DFT results

formula, space group, lab value, theory, remark, calculated Eg [eV]
ordered LiAlSe0.5S1.5, C2, -, DFT-HSE06, -, 4.36
KPuO2(CO3), P63/mmc, -, DFT-HSE06, -, 4.54
CeAgP4O12, P21/c, -, DFT-HSE06, -, 4.31
CaSc2Zr3N6, C2/m, -, DFT-HSE06, -, 0.00
YPd5As, P4/mmm, -, DFT-HSE06, -, 0.00
La2IrPtZn, P4/nmm, -, DFT-r2SCAN, -, 0.00
Zr3Ag, Pm-3n, -, DFT-r2SCAN, -, 0.00
Nb3AsTe3, P63/m, -, DFT-HSE06, -, 0.00
La2Ag3Au, Pmm2, -, DFT-r2SCAN, -, 0.00
Na3Ca2US6, C2/m, -, DFT-HSE06, -, 3.01
Li2AgVSe4, I-4, -, DFT-HSE06, -, 1.37
CLYB, R-3m, Cs2LiYBr6 (Fm-3m): band gap = 5.7 eV, r²SCAN+rVV10, -, 4.54
Dy2Y2BICl4, C2/m, -, DFT-HSE06, 4f levels left out, 0.00
ZrTa4Ru5, P4/mmm, -, DFT-r2SCAN, -, 0.00
YTaO2(TeO3)2, Cmce, -, DFT-r2SCAN, -, 3.24
LiTl2NpSe4, P2/m, -, DFT-HSE06, -, 0.40